* NiPtTaTe2 (Pnma), (001) surface, no spin: r2SCAN+rVV10 E_surf 0.21 J/m^2
* Pt2TiSc (Pmm2, orthorhombic): r²SCAN calculated band gap Eg 0.00 eV
* WLa2N4 (Fddd, orthorhombic), nonmagnetic calculation: r²SCAN V/N 17.1 Å^3/atom
* Zr3DyN2 (P-1, triclinic): r²SCAN formation enthalpy -1.32 eV atom⁻¹
* Ga2RuTi3Ge3 (Pnma, orthorhombic): r²SCAN magnetic moment per atom 0.00 μB/atom
* GaIr2OsMn4 (I4/mmm, tetragonal): r²SCAN magnetic moment per atom 0.00 μB/atom
* Al2AgLiTe4 (Pc, monoclinic): AMSET (on r2SCAN's bands) electron mobility (μe) of the cell's absorber 56.2 cm²/(V s), hole mobility μp in the solar cell 64.0 cm²/(V s)
* Sn3Se5 (Pm): r2SCAN+rVV10 magnetic moment per atom 0.00 μB/atom
* Mn3CoSi4 (R3), (10-11) surface: r²SCAN E_surf 1.81 J/m^2
* Mn8V7Ge (Pm-3m, cubic): r²SCAN V/N 13.4 Å^3/atom
* CrFeP2 (Pmn21): r²SCAN bulk modulus B0 150 GPa
* Al2Mn (C2/c, monoclinic), double counting: fixed, bands: pbesol, kelvin: 600: PBEsol+DMFT at 600 K with a fixed double counting relative DMFT spectral weight of the magnetic ions at the poorer gap edge (taken as 0 for no gap or a gap set by a wide band) 0.00 %
* NiGe6 (R-3m): r²SCAN ρ 5.78 g cm⁻³, energy above the lowest-energy combination of other phases 108 meV atom⁻¹, cohesive energy (E_coh) 3.96 eV atom⁻¹, total density of states (TDOS) at EF 0.19 per eV per atom
* rock-salt BaO (Fm-3m, cubic): r²SCAN G 37 GPa, E-modulus 96 GPa; vs expt.: shear modulus 36.79 GPa (rock salt, 296 K, adiabatic, Hill average of single-crystal constants, ultrasonic pulse)
* Ti2W8Mn5 (P42/mnm), (001) surface: r²SCAN E_surf 3.04 J/m^2
* ZnAg2Sb (I4/mmm, tetragonal): r2SCAN+rVV10 V/N 18.7 Å^3/atom
* Ag2PtZrO5 (P21/c): r²SCAN ρ 8.49 g cm⁻³, energy above the lowest-energy combination of other phases 178 meV atom⁻¹, cohesive energy (E_coh) 4.81 eV atom⁻¹, total density of states (TDOS) at EF 0.20 per eV per atom
* In2AuZr2 (P-4m2, tetragonal): r²SCAN ρ 8.90 g cm⁻³, energy above the lowest-energy combination of other phases 137 meV atom⁻¹, cohesive energy (E_coh) 4.33 eV atom⁻¹, total density of states (TDOS) at EF 0.44 per eV per atom
* CaZn2P2 (P-3m1), (01-11) surface: r²SCAN E_surf 0.55 J/m^2
* SrMoAs2 (I-42d): r2SCAN+rVV10 calculated band gap Eg 0.00 eV
* CoMo2As3 (P-6m2, hexagonal): r2SCAN+rVV10 ρ 8.69 g cm⁻³, energy above the lowest-energy combination of other phases 24 meV atom⁻¹, cohesive energy (E_coh) 4.64 eV atom⁻¹, total density of states (TDOS) at EF 0.46 per eV per atom
* alpha-Ta3P, (120) surface: r²SCAN E_surf 2.61 J/m^2
* Nb2MgSi (Fmm2, orthorhombic): r²SCAN magnetic moment per atom 0.00 μB/atom
* Rh4FeCa2B4 (Fmmm, orthorhombic): r²SCAN maximum atomic magnetic moment μ_max 2.09 μB, volume magnetization μ0M 0.00 T, absolute DOS spin polarization at EF 0.00 %, min(E_non-FM) − EFM -30 meV per magnetic atom
* Ni3EuSm4C (Pmmn, orthorhombic): r²SCAN V/N 22.6 Å^3/atom
* PtZr3B3 (P2/m, monoclinic): r²SCAN formation enthalpy -0.97 eV atom⁻¹
* Li4SeS4 (C2/m, monoclinic): HSEsol formation enthalpy -0.86 eV atom⁻¹
* Re2IrRhCu2S8 (P-1, triclinic), (001) surface: r²SCAN E_surf 0.36 J/m^2
* BeTa2C (P6_3/mmc, hexagonal): r²SCAN G 127 GPa, E-modulus 314 GPa
* Cr7N (I4/mmm): r²SCAN formation enthalpy -0.18 eV atom⁻¹
* 4H-SiC: HSE06 calculated band gap Eg 3.14 eV; vs expt.: band gap 3.3 eV (4H, approximate)
* TcV2Ti7Na2O22 (R-3, rhombohedral): r2SCAN+U bulk modulus B0 143 GPa